Simulation summary

Formula; Space group; System; Theory; Remark; Result
MgSe2Zn; P-4m2; gold-for-zinc substitution, an ordered alloy, in the growth that favours it most, with chemical potentials relative to the elements of 0 eV for Au and -1.48 eV for Zn; r2SCAN+rVV10 with HSE06 band edges; not checked against measurements; "E_f(q = +1, E_F = E_VBM) 0.87 eV; E_f(q = 0, E_F = E_VBM) 1.29 eV; E_f(q = -1, E_F = E_VBM) 2.42 eV; E_form (E_F at midgap) 0.95 eV"
clean Ru(0001); -; ordered monolayer of the carboxylic acid C8H8O2 (R-COOH → RCOO* + ½ H2, R = benzyl), 3.97 molecules per nm², 2 per cell; r2SCAN+rVV10 on rev-vdW-DF2 geometries; "this kind of calculation missed its lab check; such changes were mostly too negative"; work function change upon coating -1.33 eV
second transition state in the aqueous oxidation of the Si-Si bond of Si(SiH3)2F-SiH3 (a cluster model of silicon) by peracetic acid with HF; -; "3 further explicit waters, etchant at 1 mol/L, its parts already together, multistep oxidation; at this point: Si-O forms, Si-Si breaks, O-O breaks and 3 H transfers"; B3LYP-D4/C-PCM; -; "d(Si–Si) for the bond to the leaving group 2.443 Å; abs(ν_imag) 497 cm^-1"
Ge(100)-(2×1) with OH-Ge-Ge-H dimers, all oriented the same way along the row; -; "reaction O-H* + Si2Cl6 → O-Si(SiCl3)Cl2* + HCl (first ligand exchange; SiCl3 = trichlorosilyl), 1.28 nm² cell"; transition-state theory on HSE06-D3(BJ)//r2SCAN+rVV10; "r2SCAN+rVV10 missed its lab check on barriers; a barrierless path may exist; a lower path may exist"; log10 of the rate constant in s⁻¹ from the adsorbed state at 400 °C 9.7
amorphous InGaZnO4 of low density (4.75 g/cm³); -; "Ga atom (neighbours O at 1.85, 1.87 and 1.90 Å; nearest metal Ga at 3.23 Å; 2.91 Å from the defect) with the most spin in its sphere at an O vacancy holding one H (charge 0; as H on metal; the missing O was bonded to 2 In, 1 Ga and 1 Zn; nearest metals In at 1.9 Å, In at 2.5 Å, Zn at 2.6 Å, Ga at 2.9 Å and Zn at 3.4 Å)"; LAK on r2SCAN geometries; "a learned potential made the glass; it may ionize in a larger cell; this form is never the stable one in HSE06"; "local s spin magnetization inside the PAW sphere 0.129 electrons; p-orbital spin population in the atom's PAW sphere 0.075 electrons; d-projected spin population within the atomic PAW sphere 0.003 electrons"
In0.25Ga0.75N(0001) with adsorbed H; -; reaction H* + H* → H2(g) (recombinative desorption) at two neighbouring top atoms (Ga-H and Ga-H), H on three top atoms in four, 1.11 nm² cell; HSE06-D3(BJ)//r2SCAN+rVV10; "r2SCAN+rVV10 missed its lab check on barriers; one random arrangement of the alloy"; "activation energy E_a 2.57 eV; activation energy of the reverse reaction starting from the adsorbed products 0.35 eV"
bilayer of ZrSSe (Se-Zr-S from the bottom) on ZrS2 in AbC BaC stacking; -; sites lettered from the bottom, anions in capitals, strained to a common lattice; HSE06-D3(BJ) on r2SCAN+rVV10 geometries; "not checked against measurements; sensitive to the layer spacing, which this method didn't relax"; stacking energy ΔE_stack relative to the AbC AcB registry 1.56 meV per unit cell
corundum (Al2O3); -; rhodium interstitial defect, charge 0, spin 1/2, about C1 symmetry, nucleus: O with 4 Al at 1.89 to 2.01 Å and 1 Rh at 2.41 Å, 2.41 Å from the atom with the most spin; r2SCAN on HSE06 geometries; -; Voronoi atomic spin population ρ 0.050 electrons
gas-phase ligand-exchange reaction WHCl5 + SiH4 → WH2Cl4 + SiH3Cl; -; -; ωB97X-D3(BJ); -; "length of the new tungsten–hydrogen bond in the first reaction product 1.66 Å; MBO of the newly formed W–H bond in product 1 0.90; Hirshfeld atomic charge of tungsten in product 1 0.48 e; length of the newly formed Si–Cl bond in the second product 2.05 Å; Mayer bond order of the new Si-Cl bond in the second product 1.13; q_Hirshfeld(Si) in product 2 0.34 e"
SiH3* on acac-precovered CoSi(100) (mixed Co–Si termination, 2.6 acac ligands/nm²); -; 1.56 nm² cell, acac: acetylacetonate; r2SCAN+rVV10//rev-vdW-DF2; "the same calculation in rev-vdW-DF2 missed its lab check on clean surfaces; the slab's lower magnetic state isn't used; the clean surface's cell may differ in width"; ΔE_ads relative to the clean surface (positive = weaker adsorption) 1.00 eV
the reaction Ir(EtCp)(cod)* + H* → Ir(cod)* + EtCpH* on Ir(211) precovered with 5.5 H per nm²; -; 1.82 nm² cell, EtCpH: 1-ethylcyclopentadiene, cod: 1,5-cyclooctadiene; r2SCAN+rVV10//rev-vdW-DF2; "the same calculation in rev-vdW-DF2 missed its lab check on clean surfaces' barriers; an adsorbate's ring lies on the surface, and has nearly left its metal; the barrier may be far too high, as the path may not begin at the reactant's lowest pose; the barrier may be too low, as DFT didn't follow the whole path; only an estimate, as no saddle converged"; energy barrier measured from the isolated adsorbed reactants 2.98 eV
a-Ga-Zn-O (cation ratio Ga:Zn = 2:1); -; "Ga atom (bonded to 4 O; 2.37 Å from the defect) at an O vacancy holding two H (charge +2; as one H on metal and a hydroxyl; the missing O was bonded to 2 Ga and 2 Zn; nearest metals Ga at 1.9 Å, Zn at 1.9 Å, Ga at 2.4 Å, Zn at 2.5 Å and Zn at 3.3 Å)"; LAK on r2SCAN geometries; "such values missed their lab check; a learned potential made the glass"; ⁷¹Ga quadrupolar coupling constant C_Q 19.0 MHz
dissociative attachment of a free electron to gas-phase Nb(tBu)Cl4, producing NbCl4 and the t-butyl anion; -; -; B2GP-PLYP-D3(BJ)//ωB97X-D3(BJ); not checked against measurements; 0 K thermochemical threshold energy 1.54 eV
bare GaAs(110); -; "surface As atom (bonded to Ga, and to N of the adsorbate; 0.1 Å above the adsorbate-free surface's top heavy atom) beside reacted NF3 (split into FN (on As and Ga) and 2 × F (on Ga)), coverage 0.74 per nm²"; HSE06 ΔSCF on r2SCAN+rVV10 geometries; "its lab check passed, but had no case like this; its calibration, in a metal, may not carry over; other products may be lower; less sure, as electrons probably drifted into a level that the hole pulls down"; As 3d5/2 BE (vs. E_vac of the adsorbate-free surface, one-point calibration to experiment) 46.74 eV
amorphous indium gallium zinc oxide with an atomic ratio of In:Ga:Zn = 2:1:3; -; "Zn atom (bonded to 4 O; to 5 O without the defect; 3.91 Å from the defect) at an O vacancy holding two H (charge 0; as two H on metals; the missing O was bonded to 1 Ga and 3 Zn; nearest metals Zn at 1.9 Å, Zn at 2.0 Å, Zn at 2.5 Å, Ga at 3.2 Å and Zn at 3.3 Å)"; r2SCAN meta-GGA; "such values missed their lab check; a learned potential made the glass"; "⁶⁷Zn NMR quadrupolar coupling parameter C_Q 24.1 MHz; EFG asymmetry parameter η 0.67"
CoSi2; Fm-3m; fluorite-type structure, in shear on (111) along [11-2], other stresses relaxed; RPBE; "not checked against measurements; in r2SCAN an instability sets in before the peak"; engineering shear strain γ at the ideal shear strength 31.5 %
zincite (OZn); -; platinum-for-zinc substitution, charge -1, 1 unpaired electron, Pt relaxed off the site, no free-carrier scattering, 1e20 defects/cm³, averaged over directions; HSE06 (partly with r2SCAN force constants) + T-matrix and Boltzmann transport; "the same calculation in r2SCAN missed its lab check on dopants that give free carriers; the defect's scattering is probably a little low; leaves out scattering by the defect's spin or reorientation"; phonon thermal conductivity at 300 K with defect-induced force-constant changes but no mass difference 30.2 W/m·K
wurtzite Al0.67Sc0.33N(0001) capacitor with short-circuited Pt(111) electrodes; -; 8 cation planes thick, ordered alloy with zigzag chains of the rarer cation, fcc Pt strained to fit the film, single domain, with In in place of all the outermost cations at its top interface; PBEsol on r2SCAN+rVV10 geometries; "not checked against measurements; a band edge is near the Fermi level in r2SCAN+rVV10, so carriers may spill into the film; an interface reacted"; ΔΦ_Bn (mean of top and bottom interfaces, up minus down polarization) 0.38 eV
oxygen vacancy with incorporated hydrogen near the interface between amorphous HfO2 and the amorphous InGaZnO4 beneath it; -; 2.0 Å into the amorphous InGaZnO4 from interface 2; HISS; "one site in one model; the glass itself may hold the carrier; the passivant doesn't stay bonded at the defect; includes a wider rearrangement of the stack; its depth differs with its charge; the same calculation in HSE06 missed its lab check"; trap energy E_T − E_V for the +3/+1 transition, with respect to the a-InGaZnO4 valence band 3.46 eV
clean Si(001)-2×1, strained by +1.5% in its plane; -; reaction SiH2Cl2(g) → SiHCl2* + H* (dissociative adsorption) at the two atoms of one dimer (bare Si and bare Si), 2.44 nm² cell; RPBE//r2SCAN+rVV10; r2SCAN+rVV10 missed its lab check on barriers; surface reaction barrier from the adsorbed reactant, E_act 0.06 eV
periclase (MgO); -; migration of the Ca_Mg–V_Mg pair, path: the lowest for long-range travel, charge -2; DFT (PBEsol); not checked against measurements; "migration energy 2.26 eV; volume of migration, defined as +∂E_m/∂p 3.2 Å³; dE_m/dε for in-plane biaxial strain, (001) plane (ε > 0 in tension, min. over orientations) -149 meV/%; maximum ∂E_m/∂ε_biax over orientations, (001) plane, tensile strain positive 10 meV/%; minimum strain derivative of the migration barrier over orientations, uniaxial stress along [110] (tensile strain positive) -203 meV/%; (∂E_m/∂ε)_max over orientations, uniaxial stress along [110], tension positive 63 meV/%"
hafnon (HfO4Si); -; phosphorus-for-silicon substitution paired with a titanium-for-hafnium substitution, charge -1, spin 1, about Cs symmetry, nucleus: P with 4 O at 1.51 to 1.56 Å, part of the defect, 3.17 Å from the atom with the most spin; DD-PBE0 on HSE06 geometries; the isotropic part lacks core polarization; "³¹P isotropic hyperfine interaction a_iso 2.31 MHz; ³¹P anisotropic hyperfine coupling constant b (A∥ = a + 2b) 0.94 MHz"
hydroxylated m-HfO2(001) surface at a bridging OH coverage of 7.6 nm⁻²; -; band of the O-H stretch of OH bonded to two Hf and Mo (one mode per cell) at the reacting site before the step O-H* + O-MoO2Cl* → (O)2MoO2* + HCl (earlier: MoO2Cl2 binds at O-H and loses Cl as HCl), 1.1 nm² cell; DFT (PBEsol); such values missed their lab check in r2SCAN+rVV10; harmonic frequency 3623 cm^-1
reaction NiCp(NO)* → Ni(Cp)* + NO* on Al/Ni-terminated NiAl(110) precovered with 10.7 H per nm²; -; 0.94 nm² cell; r2SCAN+rVV10//rev-vdW-DF2; "the same calculation in rev-vdW-DF2 missed its lab check on clean surfaces' barriers; the layer rearranges into a higher form than its reference, and a lower one may exist; the barrier may be too high, as the path starts above the reactants' lowest state"; forward activation barrier from the adsorbed reactant 1.01 eV
gas-phase dissociative electron attachment e⁻ + SiCl2(OtBu) → SiCl(OtBu)⁻ + Cl; -; -; CCSD(T)//ωB97X-D3(BJ); not checked against measurements; 0 K thermochemical threshold energy 2.30 eV
clean β-Ga2O3(010) surface; -; "Si atom (in Cl4Si2; bonded to 2 Cl and Si, and to O of the surface; Si-Cl 2.04 Å, Si-Si 2.36 Å, Si-surface O 1.60 Å) of reacted Si2Cl6 (split into Cl4Si2 (on O) and 2 × Cl (on Ga)), coverage 0.73 per nm²"; r2SCAN on r2SCAN+rVV10 geometries; "the surface is metastable, as it has a lower form; other products may be lower"; "Bader charge on Si in the ground state 2.56 e; Bader charge on Si in the core-hole state, including the charge of the hole 1.73 e; Bader electrons gained by the adsorbate upon core-hole creation (overestimates the charge transfer) 0.33"
amorphous indium gallium zinc oxide with an atomic ratio of In:Ga:Zn = 5:1:3; -; "O atom (neighbours Zn at 2.02 Å (which has 3 O), Zn at 2.04 Å (4 O), In at 2.12 Å (5 O), In at 2.18 Å (5 O); 2.82 Å from the defect) at an O vacancy holding one H (charge +1; as H on metal; the missing O was bonded to 2 In and 2 Zn; nearest metals In at 1.9 Å, Zn at 2.0 Å, Zn at 2.4 Å, In at 2.6 Å and Ga at 3.5 Å)"; LAK on r2SCAN geometries; "such values missed their lab check; a learned potential made the glass"; "¹⁷O quadrupolar coupling constant C_Q 3.40 MHz; EFG asymmetry parameter η 0.45"
clean InAs(110); -; "reaction In(CH3)3(g) → In(CH3)2* + CH3* (dissociative adsorption; In(CH3)2 goes to the As atom and CH3 to the In atom) at two bonded surface atoms (bare In and bare As), 1.57 nm² cell"; rev-vdW-DF2//r2SCAN+rVV10; not checked against measurements; "adsorption energy of the reactant before it reacts (negative values mean binding) -0.96 eV; ΔE_rxn from the separated reactants to the product -1.21 eV"
alpha-cristobalite SiO2 (101) surface carrying 4.9 × 10¹⁴ single silanols/cm²; -; "band of the rock of CH3 bonded to Si (mixed with the antisymmetric Si-C stretch of CH3 bonded to Si; the 2nd highest in wavenumber of 3 such; 2 modes per cell) at the reacting site before the step O-SiMe3* + SiH2Cl2 → O-SiH2Cl* + SiMe3Cl (earlier: SiMe3(NMe2) binds at O-H and loses NMe2 as HNMe2), 1.6 nm² cell"; DFT (PBEsol); "not checked against measurements; rough, from few k-points"; infrared intensity per cell, sum of the two in-plane polarizations 96 km/mol
reaction Mo(N(CH3)2)4(g) + 2 CH3CH2I(g) → Mo(s) + HN(CH3)2(g) + 2 CH2CHI(g) + 2 C2H6(g) + 2 CH2NH(g) + NH3(g); -; -; optB88-vdW//rev-vdW-DF2; this method missed its lab check, putting depositions too far uphill; "electronic reaction energy ΔE_r 2.39 eV; free energy of reaction, ΔG_r, at 200 °C and a partial pressure of 1 bar for each gas -1.63 eV; free energy of reaction, ΔG_r, at 300 °C and a partial pressure of 1 bar for each gas -2.41 eV; free energy of reaction, ΔG_r, at 400 °C and a partial pressure of 1 bar for each gas -3.16 eV"
gas-phase dissociative ionization e⁻ + Fe(C2Me2)(CO)4 → Fe(CO)4 + MeC≡CMe⁺ + 2 e⁻; -; C2Me2: 2-butyne; B2GP-PLYP-D3(BJ)//ωB97X-D3(BJ); "not checked against measurements; the double hybrid and the other functionals disagree; a ground state's spin is unsure; spin-contaminated"; 0 K thermochemical threshold energy 11.82 eV
PtF6 adsorbed on Pt(111); -; -; optB88-vdW//rev-vdW-DF2; the same calculation in rev-vdW-DF2 missed its lab check; "adsorption energy (negative values indicate binding) -3.43 eV; formation energy relative to Pt(s), HF(g) and H2(g) 4.83 eV"